Calculated properties

We ran rev-vdW-DF2 on the band of the bend of OH bonded to Hf and Si (one mode per cell) at the reacting site after the step Hf-O-H* + SiCl4 → Hf-O-SiCl3* + HCl (earlier: HfCl4 binds at O-H and loses Cl as HCl, then H2O replaces the grafted group's Cl with OH, releasing HCl (three times)) on α-cristobalite SiO2(101) with 4.9 single silanols per nm² (1.6 nm² cell) (remark: such values missed their lab check in r2SCAN+rVV10; the product may have lower forms) and found that its wave number (harmonic) is 989 cm-1.
We ran r²SCAN+rVV10 on the band of the C-H stretch of CH2 bonded to two C (mixed with the antisymmetric C-H stretch of CH2 bonded to C and Si; one mode per cell) at the reacting site after the step Si-H* + Si(nPr)Cl3 → Si-Si(nPr)Cl2* + HCl on H–Si(100)(2×1) with one Si–H bond per dimer atom (1.2 nm² surface cell) (remark: the product may have lower forms) and found that its wave number (harmonic) is 3030 cm-1, its anharmonic frequency (Morse estimate) is 2900 cm-1 and its harmonic wavenumber with deuterium substituted for hydrogen is 2243 cm-1.